[r²SCAN] (101)-oriented tetragonal lanthanum cobalt antimonide LaCoSb2 surface (P4/nmm), terminated by Sb over CoSb: E_surf = 0.79 J m-2
[r²SCAN] Ag2Zn0.25Fe0.75SiS4 (Pc), random alloy: mean nearest-neighbor Zn–S bond distance = 2.34 Å, mean nearest-neighbor Fe–S bond distance = 2.33 Å
[r²SCAN] monoclinic ZrO2 (P21/c), Ca on Zr's site next to Ti on Zr's site (remark: the host may rearrange around Ca_Zr–Ti_Zr(0); the host may rearrange around Ca_Zr(0)): complex binding energy for Ca_Zr× + Ti_Zr× ⇌ (Ca_Zr–Ti_Zr)× (> 0 is attractive) = 0.51 eV
[r2SCAN with HSE06 band edges] Au2(Se2O5)(SeO3)2 (C2/c), interstitial O, in equilibrium with the phases into which the crystal would decompose: formation energy with the Fermi level at midgap = 1.22 eV
[HSE] (110)-oriented tetragonal copper cadmium germanium selenide surface, terminated by CdGeSe2 over Se, from the bulk band edges: ionization energy = 5.61 eV
[r2SCAN with HSE06 band edges] tetragonal silver cadmium oxide Ag2CdO4 (I41/a), C incorporated on the O sublattice: (0/+) charge transition level above the VBM = 1.73 eV, (0/+) charge transition level below the CBM = 0.43 eV, (−/0) charge transition level above the VBM = 1.92 eV, (−/0) charge transition level below the CBM = 0.23 eV
[r2SCAN+rVV10 with HSE06 band edges] CaAl2Te4 (P4/nbm), Al vacancy, site 2d at 0.75 0.25 0.5 (remark: further charges may be stable): (−/+) charge transition level above the VBM = 0.72 eV, (−/+) charge transition level below the CBM = 1.25 eV, (3−/2−) charge transition level above the VBM = 1.33 eV, (3−/2−) charge transition level below the CBM = 0.65 eV
[r2SCAN+rVV10] (110)-oriented orthorhombic dipotassium trisulfide surface (Cmc21), terminated by K over S and S: outward relaxation of surface K atoms relative to the slab center = -0.18 Å